Calculated properties

reaction Ru(C6H6)(chd)* → Ru(chd)* + C6H6* on Ru(10-15) precovered with 5.9 NH per nm², 1.69 nm² cell, chd: 1,3-cyclohexadiene | r²SCAN+rVV10//rev-vdW-DF2 (remark: the same calculation in rev-vdW-DF2 missed its lab check on clean surfaces' barriers; the layer rearranges into a higher form than its reference, and a lower one may exist; the search may have missed a lower arrangement of the layer) | intrinsic activation energy of the surface step, from the adsorbed reactant: 0.37 eV | Ea,app (from the gas-phase reactant): -2.06 eV
the gas-phase dissociative ionization e⁻ + MoCl5(OSiMe3) → MoCl5 + OSiMe3⁺ (rearranged) + 2 e⁻ | r²SCAN-D4//ωB97X-D3(BJ) (remark: not checked against measurements) | reaction threshold energy from thermochemistry at 0 K: 8.90 eV
gallium nitride, Ga vacancy neighboring Si at the Ga position, charge -2, C1 symmetry, atom: the defect's Si, with 4 N as neighbours | r2SCAN meta-GGA (remark: the defect has a further local mode, which wasn't calculated) | largest principal self-force constant with all other atoms frozen: 39.5 eV/Å² | middle eigenvalue of the on-site force-constant matrix with all other atoms held fixed: 27.8 eV/Å² | lowest eigenvalue of the single-atom Hessian (all other atoms frozen): 25.4 eV/Å²
amorphous SiO2 presenting 1.4 free OH per nm², reaction Si* + 4 iPrOH(g) → Si vacancy holding 4 H + Si(OiPr)4(g) at a top Si atom (originally bonded to 4 O), 1.45 nm² cell | RPBE//r²SCAN+rVV10 (remark: r2SCAN+rVV10 missed its lab check on which materials etch; a state may be metastable; another Si also takes a fifth neighbour, which the equation doesn't show; one patch of a glass that a learned potential made; the site is in a strained three-membered ring; the surface is metastable, as it has a lower form) | ΔE_overall per atom removed: -1.22 eV
HfO2 (amorphous, 6.7 surface F per nm²), C atom (bonded to H, O and 2 C) of intact adsorbed iPrOH, coverage 0.84 per nm² | r²SCAN+rVV10 (remark: one small patch, and a learned potential made the glass; the surface is metastable, as it has a lower form; a bond of the surface opens) | length of the C–H bond: 1.09 Å | length of the C–O bond: 1.47 Å | bond distance R(C–C): 1.51 Å | height above the topmost non-hydrogen atom of the adsorbate-free surface: 0.6 Å
4H-SiC [P63mc], Ta on Si's site, 4H polytype, charge -1, spin 1, on the quasi-cubic site of Si, about C3v symmetry, nucleus: Si with 4 C at 1.84 to 1.92 Å, 2.89 Å from the atom with the most spin, mean of 3 alike | r²SCAN on HSE06 geometries | spin-up minus spin-down electron count in the atom's Voronoi cell: 0.053 electrons
SiO2/Si(001), Si atom (bonded to 3 Si at 2.30 to 2.34 Å; 2.9 Å from the defect's centre; 2.0 Å into the Si from the interface) at C on Si's site with added H (charge 0; spin moment 1 μB; 3.7 Å into the Si from the interface) in a stack | HSE06 hybrid DFT (remark: one small model of the interface) | silicon partial atomic charge (IAO scheme, ground state): -0.12 e
amorphous InGaZnO4 generated with a cooling rate of 3 K/ps, Ga atom (bonded to 4 O and 1 H; to 4 O without the defect; 1.74 Å from the defect) at interstitial H (charge -1; as H on metal; nearest metals Zn at 1.6 Å, Ga at 1.7 Å, Zn at 3.0 Å, Ga at 3.2 Å and In at 3.3 Å) | r2SCAN meta-GGA (remark: such values missed their lab check; a learned potential made the glass; usually not the lowest form at this charge; the sign means little, as η is near 1) | ⁷¹Ga quadrupole coupling constant (C_Q): 13.3 MHz | electric-field-gradient (EFG) asymmetry η: 0.99
baddeleyite (zirconia), La at the Zr position, net spin 3 μB at charge +2 and 2 μB at charge +1 | HSE06 hybrid DFT (remark: the same atoms are lower as another defect; such energies were too low in their lab check) | vertical transition energy for radiative electron capture, initial charge state +2: 3.70 eV
single Rh adatom on a MoTe2 monolayer | DFT (PBEsol) (remark: the same calculation in r2SCAN+rVV10 missed its lab check on barriers) | surface migration energy by the hopping mechanism, easiest direction: 1.004 eV
titanium disilicide [Cmcm, no. 63], freestanding NW (wire axis ∥ [001], D = 1.51 nm), 45 atoms per repeat, as Ti15Si30, 300 K, current along the wire, by projection on atomic spheres | r2SCAN meta-GGA (remark: magnetic here, unlike the bulk, perhaps spuriously) | ballistic conductance fraction at undercoordinated sites: 72.0 %
clean TiO2(110) (rutile), reaction Ti(dmae)* + Hdmae(g) → Ti(dmae)2* + H* (on O) (dmae = 2-dimethylaminoethoxide) at a top Ti atom (originally bonded to 5 O), 1.15 nm² cell | HSE06-D3(BJ)//r²SCAN+rVV10 (remark: not checked against measurements; a state may be metastable; crowded by its periodic images; sensitive to the slab's thickness) | ΔE_rxn for the ligand-uptake step: -0.34 eV